We ran PET-OMat-S (machine-learned potential) on Pt8Te [#139] and found that its formation enthalpy is 0.01 eV/atom.